Computed values

SrCaGa4O8 (Imm2); r2SCAN; Bader partial charge averaged over Sr sites: 1.69 e; Bader partial charge averaged over Ca sites: 1.63 e; Bader partial charge averaged over Ga sites: 1.90 e; Bader partial charge averaged over O sites: -1.36 e
CoLa2Ge (P2_1/m); r2SCAN; ρλ along the worst axis: 51.5 ×10⁻¹⁶ Ω m²
ZnGe2Br6 (C2/c); r²SCAN+rVV10; electron effective mass: 0.50 m_e
Cu3EuPb2Sr2O8 (P4/mmm); r²SCAN+U; Pb 6s orbital occupancy per atom: 1.8; occupied Pb 6s band centre relative to the VBM: -6.65 eV; Pb 6p orbital occupancy per atom: 1.2; occupied Pb 6p band centre relative to the VBM: -3.23 eV; Eu 5d orbital occupancy per atom: 1.2; occupied Eu 5d band centre relative to the VBM: -3.75 eV